Formula & Symmetry & Theory & Result \\
\hline
BaY$_2$F$_8$ & C2/m, No. 12 & DFT (r2SCAN) & hole mass along an axis tilted 2° from [10$\bar{1}$] 12 m0; effective mass of holes in the b direction 12 m0; effective mass of holes at 26° to the ab-plane normal 24 m0 \\
Tb2Fe12P7 & Pm & DFT (r2SCAN) & rigidity modulus 79.7 GPa; E-modulus 197 GPa; Poisson's ratio σ 0.24; density 7.41 g cm⁻³; bulk modulus −V(∂P/∂V) 124 GPa; universal anisotropy index A^U 0.19 \\
ordered Ni$_3$As$_{0.5}$P$_{0.5}$ & Amm2, No. 38 & DFT (r2SCAN) & principal component of the electric field gradient at the arsenic site -9.53 ×10²¹ V/m²; η of the EFG at As 0.53; abs(C$_Q$) for As 71.7 MHz; position of the highest-frequency peak in the arsenic NQR spectrum 37.5 MHz; principal component of the electric field gradient at the phosphorus site -2.47 ×10²¹ V/m²; η of the EFG at P 0.90 \\
Y2Ni5Si3 & Ibam & DFT (r2SCAN) & total magnetic moment per atom 0.0 μB/atom \\